monoclinic MgMnBi2S4Br2 (space group C2/m); DFT-HSE06 (remark: not the ground state); calculated band-gap energy 2.38 eV
cubic Sc4Si3 (space group I-43d), neutral interstitial boron atom, 28-atom cell, Si-rich; DFT-HSE06 (remark: doubtful: it includes the strain energy of another functional's geometry); energy of formation 1.22 eV
tetragonal Hf3Ru2Ni(110) surface (space group P4/mmm), 9.0 Å film; DFT-HSE06; workfunction 4.30 eV
orthorhombic LaPSe (space group Pnma), neutral phosphorus-site vacancy, 24-atom cell; DFT (LDA) (remark: doubtful: the moment doesn't fit the electron count, so bands are partly filled on this k-mesh); net spin magnetization integrated over the cell 0.868 μ_B; largest local spin magnetic moment μ_spin 0.088 μ_B